Formula; Symmetry; Case; Method; Remark; Result
orthorhombic IrWHf2O8; Cmmm, no. 65; neutral oxygen self-interstitial, 24-atom supercell; r2SCAN meta-GGA; doubtful; "net magnetic moment of the simulation cell (spin only) 0.000 μB; maximum local spin moment 0.000 μB"
orthorhombic InAl3NPAs2; Pmm2, no. 25; -; DFT (PBEsol); -; formation energy from the elements -0.42 eV per atom
CdSbO2Cl; P21/m; (010) surface, 12.0 Å film; DFT-LDA; -; conduction band minimum below the vacuum level 3.73 eV
tetragonal Pd6TaTe; P4/mmm, no. 123; substitutional copper impurity at the palladium site (next to 8 Pd and 4 Ta), 1 in every 24 substituted; r2SCAN meta-GGA; -; density of states within about 0.4 eV of the Fermi energy 0.451 states/eV per atom
Pd13Ni2; P-1; neutral Pd-on-Ni antisite, 30-atom cell, Ni-rich; MACE-MPA-0 (machine-learned potential); -; defect formation enthalpy ΔHf -0.15 eV
CaIrCoSi2; I-4m2; neutral Ca-on-Ir antisite, 25-atom cell, from the pure elements; TM; doubtful: it includes the strain energy of another functional's geometry; defect formation enthalpy ΔHf 4.55 eV
YbVO4; I41/amd; (110) surface, 9.9 Å film; DFT (PBEsol); doubtful; magnetization M 0.17 Bohr magnetons per atom
hexagonal CdO (cadmium monoxide); P6_3/mmc, no. 194; (0001) face, film thickness 9.5 Å; OFR2; -; conduction band minimum below the vacuum level 4.86 eV
tetragonal GaZn3Sr; I4mm, no. 107; substitutional aluminum impurity at the gallium site, 1 in every 5 substituted; r2SCAN meta-GGA; -; density of states within about 0.4 eV of the Fermi energy 0.416 states/eV per atom
monoclinic Hf4MgS8; C2/m, no. 12; -; r2SCAN meta-GGA; -; "unit cell dimension a 12.43 Å; length of lattice vector b 7.201 Å; c-axis length 8.742 Å"
tetragonal AuRh4La2As3; P-4m2, no. 115; neutral rhodium self-interstitial, supercell size: 30 atoms, reference: pure elements; r2SCAN meta-GGA; -; defect formation enthalpy ΔHf 1.63 eV
tetragonal Al3Cu2Ru; P4/mmm, no. 123; neutral missing aluminum atom (8-fold site), supercell size: 24 atoms, reference: pure elements; optB88-vdW; doubtful: it includes the strain energy of another functional's geometry; defect formation enthalpy ΔHf 0.84 eV
tetragonal Sn5RhLa; P4/mmm, no. 123; neutral rhodium-on-lanthanum antisite, 28-atom supercell; optB86b-vdW; -; density of states within about 0.4 eV of the Fermi energy 0.460 states/eV per atom
triclinic TiN3Cl3; P-1, no. 2; substitutional iodine impurity at the chlorine site (site 2 of 3), 1 in every 12 substituted; RS-DDH; -; "calculated largest gap near EF 3.725 eV; calculated energy gap between occupied and unoccupied states 3.725 eV"
orthorhombic CdSr2Sb2; Cmc2_1, no. 36; (100) face, film thickness 7.1 Å; DFT (PBEsol); -; ionization potential 3.91 eV
monoclinic Ta5C2N3; Cm, no. 8; -; HSE06 hybrid DFT; -; density of states within about 0.4 eV of the Fermi energy 0.381 states/eV per atom